When a neutral Ge-on-Co antisite (6-fold site) in Ti4Co7Ge3Si3 in R3m (34-atom cell, from the pure elements) is calculated with GGA-PBEsol, the defect formation enthalpy ΔH<sub>f</sub> is 4.34 eV.
We ran r2SCAN meta-GGA on the neutral U vacancy (V<sub>U</sub>) in AuCu3-type UPb<sub>3</sub> in Pm-3m, cubic (U-rich limit, 32-atom supercell) (remark: not the ground state) and found that its defect formation enthalpy ΔH<sub>f</sub> is -1.92 eV.
When neutral C at an interstitial site (C<sub>i</sub>) in CuAl<sub>7</sub> in P1, triclinic (Cu-rich limit, 32-atom supercell) is calculated with SevenNet-0 (machine-learned potential), the defect formation enthalpy ΔH<sub>f</sub> is 0.99 eV.
When neutral H at an interstitial site (H<sub>i</sub>) in Pd<sub>3</sub>Sn in I4/mmm, tetragonal (Pd-rich limit, 32-atom supercell) is calculated with r2SCAN+SOC (remark: doubtful: it includes the strain energy of another functional's geometry), the defect formation enthalpy ΔH<sub>f</sub> is 0.49 eV.
We ran r2SCAN meta-GGA on a neutral Pt-on-Si antisite defect (Pt<sub>Si</sub>) (4-fold site) in Sr<sub>2</sub>Pt<sub>4</sub>NiSi<sub>3</sub> in P-4m2, tetragonal (30-atom supercell, referenced to the pure elements) and found that its defect formation enthalpy ΔH<sub>f</sub> is 0.48 eV.
We ran GGA-PBEsol on neutral O at an interstitial site (O<sub>i</sub>) in cubic rubidium hexafluorotitanate (36-atom supercell, referenced to the pure elements) and found that its defect formation enthalpy ΔH<sub>f</sub> is 2.35 eV.
When a neutral Ca-on-Mg antisite defect (Ca<sub>Mg</sub>) in BaCaMgZn in F-43m, cubic (32-atom supercell, referenced to the pure elements) is calculated with SevenNet-l3i5 (machine-learned potential), the defect formation enthalpy ΔH<sub>f</sub> is 0.48 eV.
When a neutral Cd vacancy in CdHgSe2 in I-42d (32-atom cell, from the pure elements) is calculated with r2SCAN+SOC (remark: doubtful: it includes the strain energy of another functional's geometry), the defect formation enthalpy ΔH<sub>f</sub> is 3.30 eV.
When a neutral Cu-on-Se antisite defect (Cu<sub>Se</sub>) (3-fold site) in SrLaCuSe<sub>3</sub> in P-1, triclinic (36-atom supercell, referenced to the pure elements) is calculated with vdW-DF3-opt2 (remark: doubtful: it includes the strain energy of another functional's geometry), the defect formation enthalpy ΔH<sub>f</sub> is 3.56 eV.
We ran r2SCAN meta-GGA on the neutral Hf vacancy (V<sub>Hf</sub>) in HfRh<sub>2</sub>Ga in P4/mmm, tetragonal (32-atom supercell, referenced to the pure elements) and found that its defect formation enthalpy ΔH<sub>f</sub> is 1.80 eV.
We ran r2SCAN meta-GGA on a neutral Ni-on-Ga antisite defect (Ni<sub>Ga</sub>) (4-fold site) in La<sub>2</sub>Ni<sub>4</sub>InGa<sub>3</sub> in P-4m2, tetragonal (30-atom supercell, referenced to the pure elements) and found that its defect formation enthalpy ΔH<sub>f</sub> is 1.33 eV.
We ran SevenNet-l3i5 (machine-learned potential) on neutral interstitial In (In<sub>i</sub>) in La<sub>2</sub>Pd<sub>3</sub>InSn<sub>4</sub> in P-4m2, tetragonal (30-atom supercell, referenced to the pure elements) and found that its defect formation enthalpy ΔH<sub>f</sub> is 2.08 eV.